formula	space group	case	method	remark	result
amorphous SiO2 surface at a coverage of 4.1 OH per nm²	-	Hf atom (in H2HfO2; bonded to 2 O, and to 3 O of the surface) of the adsorbed product of the step O-H* + O-Hf(OH)3* → (O)2Hf(OH)2* + H2O (earlier: HfCl4 binds at O-H and loses Cl as HCl, then H2O replaces the grafted group's Cl with OH, releasing HCl (three times)), coverage = 0.69/nm2	PBEsol ΔSCF on r2SCAN+rVV10 geometries	its lab check passed, but had no case like this; one small patch, and a learned potential made the glass; the surface is metastable, as it has a lower form; its calibration, in a metal, may not carry over; the product may have lower forms; less sure for a transition metal in a compound	Hf 4f7/2 XPS binding energy referred to the vacuum level of the surface before adsorption and calibrated to a single measured peak 22.71 eV
Cu	Fm-3m	cleavage through a sheet of Ru on Cu sites in the (111) plane, 4.52 Ru per nm² or 1 per 4 primitive cells of the plane, neutral cell, cut between atomic planes 2.06 Å apart	r²SCAN	-	energy per unit area to pull the two halves far apart without relaxation 3.379 J m⁻²
CO2 adsorbed on Ru(0001) precovered with 9.8 O per nm²	-	1.02 nm² cell	RPBE//rev-vdW-DF2	the same calculation in rev-vdW-DF2 missed its lab check on clean surfaces	surface binding energy of the adsorbate, Eb (negative if bound) 0.07 eV
interstitial Si inside the layer in free-standing monolayer 2H-WSe2	-	-	r2SCAN+rVV10	-	thermodynamically stable charge state with the Fermi level at mid-gap 0.00 e
InGaZnO4 in a low-density amorphous state at 5.53 g/cm³	-	In atom (bonded to 5 O at 2.07 to 2.49 Å), no defects, quench #7	LAK on r2SCAN geometries	such values missed their lab check, which had only other elements; a learned potential made the glass	C_Q(¹¹⁵In) 149 MHz
a-Ta2O5 with a surface OH coverage of 4.7 per nm²	-	reaction O-H* + Si(nPr)(OMe)3 → O-Si(nPr)(OMe)2* + MeOH (Si(nPr)(OMe)3 = trimethoxy(propyl)silane), slab cell with a surface area of 1.27 nm²	r2SCAN+rVV10	not checked against measurements; one patch of a glass that a learned potential made; other bonds change too; the slab has a lower form	reaction energy from the separated reactants to the adsorbed products -1.92 eV; ΔEr for non-interacting reactants going to non-interacting products -1.11 eV; desorption energy E_des of the gas-phase product 0.81 eV
molecule of H2 occupying an interstice in an amorphous oxide of In and Ga in the atomic ratio 1:1	-	Fermi energy at the conduction band edge, relative to gaseous H2	HISS	a learned potential made the glass; not checked against measurements	std. dev. of E_form among sites neighboring voids where H2 does not dissociate (charge 0) 0.19 eV
wurtzite AlN with Y on 16.7% of the cation sites	-	(0001) film at +1% biaxial strain, one quasi-random Al40Y8N48 cell, single domain	r2SCAN+rVV10	-	clamped-ion piezoelectric constant e33 -0.44 C/m²; e33 (internal-strain contribution) 2.41 C/m²; frozen-ion elastic constant C33 394 GPa
In-Ga-O in the amorphous phase (In:Ga at. ratio 3:1)	-	O atom (bonded to 4 In; 3.86 Å from the defect) at interstitial H (charge -1; as a hydroxyl; nearest metals In at 2.6 Å, In at 2.6 Å, In at 2.6 Å, In at 2.8 Å and In at 3.1 Å)	HSE06 on r2SCAN geometries	such values missed their lab check; a learned potential made the glass; it may ionize in a larger cell; metals trap two of the electrons, and in HSE06 such forms are almost never as stable as charge +1; includes a lasting rearrangement of the glass	nuclear quadrupole coupling constant C_Q of ¹⁷O 1.64 MHz
TaSi2	P6222	Zn on Ta's site	r²SCAN	not checked against measurements	Zn impurity formation energy, referenced to bulk Zn and bulk Ta 3.88 eV
baddeleyite-type HfO2	-	defect pair of an interstitial N atom and an interstitial H atom, M_tot = 0 μ_B at q = +2, M_tot = 1 μ_B at q = +1, metastable state at q = +1	HISS	one charge is never the lowest (negative U); the host also self-traps holes; such values missed their lab check	luminescence band width at 0 K for capture of a hole by the defect with charge +1 0.56 eV
Zr(NEtMe)4 adsorbed on Si0.5Ge0.5(100)-(2×1), with one H on each dimer atom	-	adsorbed as the whole molecule, 0.41 per square nanometre	r2SCAN+rVV10	not checked against measurements; one random arrangement of the alloy	adsorption energy, negative when adsorption is favourable -0.75 eV
amorphous In-Ga-Zn oxide (In:Ga:Zn = 3:1:1)	-	11 O atoms (those within 4 Å of the defect) at an O vacancy (charge +2; the missing O was bonded to 3 In; nearest metals In at 2.1 Å, In at 2.2 Å, In at 2.3 Å, In at 3.2 Å and In at 3.3 Å)	r²SCAN	not checked against measurements; a learned potential made the glass; without the cell's charged background, about 0.2 eV higher per unit of positive charge	average defect-induced change in the initial-state O 1s binding energy of the same atoms 0.38 eV
monoclinic ZrO2	P21/c	Cl on O's site next to a vacancy of O, charge -2, spin 1/2, on the O site with 4 Zr at a mean 2.21 Å and the O site with 3 Zr at a mean 2.09 Å, about C1 symmetry, nucleus: Zr with 6 O at 2.08 to 2.28 Å, 3.28 Å from the atom with the most spin	r2SCAN on HSE06 geometries	-	net spin within the atom's Voronoi cell 0.090 electrons
intermediate of the gas-phase silylation Pt(CH3)2(cod) + SiH4 → Pt(SiH3)(CH3)(cod) + CH4	-	singlet, whose only reacting bonds are the old Pt-C and the new Pt-Si; cod: 1,5-cyclooctadiene	r2SCAN-D4//ωB97X-D3(BJ)	not checked against measurements	H_rel (298 K, separated reactants as zero) 9.7 kJ mol⁻¹
anatase TiO2:Al (2 Al replacing Ti, 1 O vacancy, 8-formula-unit cell)	-	lowest arrangement found, (101) film at +2% biaxial strain, space group P-1	r2SCAN+rVV10	not checked against measurements; for one orientation of the dopants	energy cost of straining the stress-free cell 19.8 meV per formula unit; average in-plane stress σ_avg (> 0 for tension) 4.9 GPa
the gas-phase reaction HfI4 + C6H5OH → Hf(OC6H5)I3 + HI	-	second reactant: a molecular model of a phenolic hydroxyl; surface modeled: an oxidised carbon mask, or a resist	transition-state theory with Eckart tunneling on PBE0-D3(BJ)//ωB97X-D3(BJ)	not checked against measurements	log10 k_HPL at 100 °C (k in cm³/molecule/s) -15.8; log10 k_HPL at 200 °C (k in cm³/molecule/s) -15.6; log10 k_HPL at 300 °C (k in cm³/molecule/s) -15.3; log10 k_HPL at 400 °C (k in cm³/molecule/s) -15.2
reaction HF + GeH4 → GeH3F + H2 in aqueous solution	-	solutes in molecular (undissociated) form, 1 M in pure water, implicit solvation only	r2SCAN-D4/SMD//B3LYP-D4	checked against only a few measurements; the continuum hydrates HF too weakly	ΔG_rxn at 25 °C -33.8 kJ mol⁻¹
clean molybdenum (110) surface	-	reaction triazole → C2H3N3* (with its ring open; triazole = 1,2,4-triazole), slab cell with a surface area of 1.12 nm²	optB88-vdW//r2SCAN+rVV10	r2SCAN+rVV10 missed its lab check on barriers	activation barrier relative to the adsorbed state 0.28 eV; transition-state energy relative to the separated reactants -1.76 eV
nonpolar orthorhombic Pbcn polymorph of HfO2 at cation fractions of 6.25% Sc and 6.25% Ta	-	no applied stress, one SQS realization with cell contents Hf28Sc2Ta2O64	r²SCAN	not checked against measurements	smallest pseudocubic lattice constant 4.890 angstrom; intermediate pseudocubic lattice parameter 5.213 angstrom; longest pseudocubic axis 5.734 angstrom
orthorhombic ZrSi2	No. 63	Si excess of 0.2 at.%	RPBE + transition-state theory with r2SCAN vibrations	the same calculation in r2SCAN missed its lab check on diffusion in compounds; a lower path may exist	local Arrhenius slope −kB ∂ln D/∂(1/T) at 300 °C for net-transport, non-tracer D of whole formula units along b 4.80 eV; base-10 logarithm of the formula-unit diffusion coefficient for net, non-tracer transport along [010], in cm²/s, at 100 °C -67.5; base-10 logarithm of the formula-unit diffusion coefficient for net, non-tracer transport along [010], in cm²/s, at 300 °C -44.9; base-10 logarithm of the formula-unit diffusion coefficient for net, non-tracer transport along [010], in cm²/s, at 400 °C -38.6
the gas-phase protolysis Ir(EtCp)(cod) + HCl → Ir(cod)Cl + EtCpH	-	EtCpH: 1-ethylcyclopentadiene, cod: 1,5-cyclooctadiene	transition-state theory with Eckart tunneling on r2SCAN-D4//ωB97X-D3(BJ)	the same calculation in ωB97M-V missed its lab check on rates	log10 k_HPL at 100 °C (k in cm³/molecule/s) -24.3; log10 k_HPL at 200 °C (k in cm³/molecule/s) -22.0; log10 k_HPL at 300 °C (k in cm³/molecule/s) -20.5; log10 k_HPL at 400 °C (k in cm³/molecule/s) -19.5
clean Si(001)-(2×1) surface	-	reaction BH3(g) → BH2* + H* (dissociative adsorption) at neighbouring atoms of two dimers in one row (bare Si and bare Si), lateral cell area of 2.36 nm²	rev-vdW-DF2//r2SCAN+rVV10	not checked against measurements	adsorption energy before reaction, E(adsorbed) − E(separated) -1.95 eV; E(product, best site found) − E(separated reactants) -2.27 eV
gaseous ZrHF2⁻	-	singlet, anion of: difluorohydridozirconium	B2GP-PLYP-D3(BJ)//ωB97X-D3(BJ)	-	E(triplet) − E(singlet) 0.20 eV